Crystal  System  Method  Remark  Initial-state O 1s binding energy relative to the average for oxygen in the defect-free film [eV]  Initial-state ΔBE(O 1s) vs. the same atom without the defect [eV]
amorphous InGaZnO4  O atom (bonded to 1 In, 1 Ga and 2 Zn; 3.09 Å from the defect) at an O vacancy (charge 0; the missing O was bonded to 3 In; nearest metals In at 1.7 Å, In at 1.8 Å, In at 2.1 Å, Zn at 3.1 Å and In at 3.2 Å)  r2SCAN  not checked against measurements; a learned potential made the glass; with the core hole its sign may differ  0.36  -0.02